binary-encounter-Bethe (BEB) theory on G0W0 levels//ωB97X-D3(BJ) run on gaseous RuF(NH2), name: amidofluororuthenium (remark: not checked against measurements) finished: total ionisation cross section σ_ion for 70 eV electrons = 9.91 Å², total ionisation cross section σ_ion for 100 eV electrons = 9.95 Å², total ionisation cross section σ_ion for 200 eV electrons = 8.37 Å², total ionisation cross section σ_ion for 500 eV electrons = 5.17 Å², total ionisation cross section σ_ion for 1000 eV electrons = 3.20 Å²
r2SCAN+rVV10 on rev-vdW-DF2 geometries run on adsorbate-free Ru(0001) surface, ordered monolayer of the phosphonic acid C10H6F17O3P (R-PO(OH)2 → RPO3H* + ½ H2, R = 1H,1H,2H,2H-perfluorodecyl) (remark: not checked against measurements; a small difference, which magnifies errors) finished: differential reaction energy per molecule from 2.27 to 2.65 molecules/nm² (negative = favorable) = -4.2 eV, differential reaction energy per molecule from 2.65 to 3.17 molecules/nm² (negative = favorable) = -4.2 eV
rev-vdW-DF2 run on RuH2(PF3)2 adsorbed on Al/Ru-terminated RuAl(110) (remark: a bond is so stretched that an adsorbate may be little more than its pieces; a ligand is bound by another atom than usual) finished: smallest bond length between Ru of the adsorbate and Al of the surface = 2.50 Å, minimum Ru-Ru bond length between adsorbate and surface = 2.56 Å, smallest bond length between P of the adsorbate and Ru of the surface = 2.17 Å, smallest bond length between H of the adsorbate and Ru of the surface = 1.72 Å, longest F–P bond in the adsorbed species = 1.66 Å, intramolecular Ru–P bond length of the adsorbed species = 2.20 Å
RPBE//rev-vdW-DF2 run on cleavage of adsorbed CH3CH2OH to adsorbed CH3CHOH plus adsorbed H on Mo(110) precovered to 1.1 PhMe per nm², surface cell area 1.75 nm² (remark: the clean surface's cell may differ in width) finished: transition-state energy relative to that on the clean surface, both referenced to the gas phase = 0.11 eV